crystal & space group & measured & functional & theoretical energy band gap [eV] \\
\hline
Cl$_6$CoKMn & P1 & - & HSE06 & 1.78 \\
Ag$_3$F$_8$Ta & C222 & - & r2SCAN+rVV10 & 1.94 \\
MoNi2 & Cmcm & - & r²SCAN & 0.00 \\
La$_2$Mn$_2$O$_7$Ra & I4/mmm & - & HSE06 & 0.00 \\
Ag$_4$LaSr$_3$ & P4/mmm & - & r²SCAN & 0.00 \\
O$_3$Ti$_2$ & Cm & O3Ti2 (corundum, R-3c): band gap 0.1 eV (approximate, low-temperature insulating phase) & HSE06 & 1.74 \\
Ba3Si2P4 & C2/c & - & HSE06 & 1.24 \\
I$_6$NaNp & R$\bar{3}$ & - & r2SCAN+U & 0.30 \\
PuS$_6$Y$_5$ & C2/m & - & HSE06 & 0.00 \\
CaCuF$_6$K & Imma & - & HSE06 & 3.47 \\
Br$_2$Cs$_2$I$_2$Pb & I4/mmm & - & HSE06 & 2.67 \\
rutile-type Br$_2$Ca & - & - & HSE06 & 5.81 \\